Calculated properties

According to r²SCAN, InAuO2 (R-3m) (temperature: 300, carriers: electrons, doping: 19) has a ratio of the best axis's peak power factor with electrons at 300 K by AMSET to the worst axis's at that doping of 1.1, a peak figure of merit with electrons at 300 K for an assumed lattice of 0.15, an electrons' deformation potential of 7.2 eV, an electronic permittivity, as AMSET was given it of 5.8 and a static permittivity, as AMSET was given it of 9.1.